rhombohedral aluminum carbide, beryllium substitutional on aluminum, site 6c at 0 0 0.29, in the growth that favours it most
functional: r²SCAN with HSE06 band edges
formation energy with Fermi level in mid gap: 1.02 eV